Simulation summary

MgZnSe2 (space group P-4m2), Br on Se's site, an ordered alloy, in the growth that favours it most, with chemical potentials relative to the elements of -1.92 eV for Br and -1.66 eV for Se
functional: r2SCAN+rVV10 with HSE06 band edges
remark: not checked against measurements
ΔEf(q = +1) with the Fermi energy at the VBM: -1.17 eV
ΔEf(q = -1) with the Fermi energy at the VBM: 5.01 eV
energy of defect formation with the Fermi level at the gap centre: 0.30 eV